Simulation summary

Within HSE06, the (010) surface of HfTaNiSi2 [C2/m] (7.6 Å film) is found to have a density of states within about 0.2 eV of the Fermi level of 0.460 states/eV per atom.
Within rVV10, a nanosheet of monoclinic Hf$_{3}$Ti$_{2}$Se$_{8}$Te$_{2}$ [Cm, no. 8] (2 layers) is found to have a density of states within about 0.2 eV of the Fermi level of 0.265 states/eV per atom.
A (11-20) slab of MgSc$_{2}$Au$_{4}$In (about 12 Å thick ({110} on the underlying cubic axes), with Ga for the outermost In) was studied in HSEsol, where its density of states within about 0.2 eV of the Fermi level equals 0.396 states/eV per atom.
A (11-20) slab of Mg$_{4}$PtPdGe$_{2}$ (about 9 Å thick, with Zn for the outermost Mg) was studied in GGA-PBEsol, where its density of states within about 0.2 eV of the Fermi level equals 0.263 states/eV per atom.